interstitial H near the interface of Al2O3 on Al0.25Ga0.75N(0001), 3.8 Å into the amorphous Al2O3 from interface 1, the Ga face, (0001), of Al0.25Ga0.75N against Al2O3, bonded to 1 O at charge +1, bonded to 2 Al at charge -1; HISS (remark: one site in one model; a metastable level in HSE06; the same calculation in HSE06 missed its lab check); ε(0/-1) − E_VBM, Al0.25Ga0.75N 1.71 eV
H_i at the Si3N4/Al0.25Ga0.75N interface for both polarities of Al0.25Ga0.75N, 5.8 Å into Al0.25Ga0.75N from interface 2, N face (000-1) of Al0.25Ga0.75N against Si3N4, bonded to 1 N at charge +1 and to 3 Al at charge -1; r²SCAN (remark: one site in one model; its depth differs with its charge; the same calculation in HSE06 missed its lab check); ε(+1/-1) − E_VBM, Al0.25Ga0.75N 2.64 eV